Simulation summary

La3Ge2Si in Cmcm by r2SCAN => atomic volume 26.6 A^3/atom
hexagonal NaSc₆Hf₂N₉ in #187, spin-paired calculation by r2SCAN => atomic volume 11.8 A^3/atom